Al1 Mo1 W4 (P4/mmm, tetragonal) by r²SCAN → density of states within about 0.2 eV of the Fermi energy 0.947 states/eV per atom, ħω_p (directional average) 4.325 eV, in-plane Drude plasma frequency 4.056 eV, Drude plasma energy ħω_p along the c axis 4.818 eV, direction-averaged ρλ 9.741 10⁻¹⁶ Ω m², ρλ figure of merit for basal-plane transport 11.81 10⁻¹⁶ Ω m²